bare (001) surface of monoclinic HfO2, C atom (in C2H5S; bonded to 3 H and C) of reacted EtSH (split into C2H5S (on Hf) and H (on O)), at a coverage of 0.95/nm² by r2SCAN on r2SCAN+rVV10 geometries (remark: the surface is metastable, as it has a lower form; other products may be lower) → ground-state Bader charge of C 0.09 e, q_Bader(C) with the core hole (hole charge included) -1.09 e, gain in QTAIM electron population of the adsorbate due to the core hole (exaggerates the charge transfer) 0.15
Ru(0001), with a quarter layer of O in hcp hollows (2×2), C atom (bonded to 2 F and C, and to Ru of the surface) of intact adsorbed hexafluorobutadiene, coverage 0.99 per nm² by r2SCAN on r2SCAN+rVV10 geometries (remark: at best metastable, as a reacted form is lower; a bond of the surface opens) → ground-state Bader charge of C 1.06 e, q_Bader(C) with the core hole (hole charge included) 0.25 e, gain in QTAIM electron population of the adsorbate due to the core hole (exaggerates the charge transfer) 0.84
uncovered (0001) face of cobalt, C atom (bonded to H and 2 C; one of 3 alike) of intact adsorbed benzene, at a coverage of 1.19/nm² by r2SCAN on r2SCAN+rVV10 geometries → ground-state Bader charge of C -0.24 e, q_Bader(C) with the core hole (hole charge included) -1.24 e, gain in QTAIM electron population of the adsorbate due to the core hole (exaggerates the charge transfer) 0.83
(110) surface of molybdenum with a 2×1 superstructure of oxygen in threefold hollows at half-monolayer coverage, C atom (bonded to 2 H and 2 C; C-C 1.52 to 1.53 Å) of intact adsorbed HexSH, at a coverage of 0.89/nm² by r2SCAN on r2SCAN+rVV10 geometries (remark: at best metastable, as a reacted form is lower; the hole is probably overscreened in this small cell) → q_Bader(C) with the core hole (hole charge included) -1.05 e, gain in QTAIM electron population of the adsorbate due to the core hole (exaggerates the charge transfer) 0.46